Calculated properties

Calculations on Pb5SeTe4 (C2/m) with HSE06 hybrid DFT yield a volume of 33.5 Å³/atom. Calculations on CuZn3Te4 (P-43m, No. 215) (+2% biaxial strain in the (110) plane) with DFT (PBEsol) yield a volume of 27.3 Å³/atom.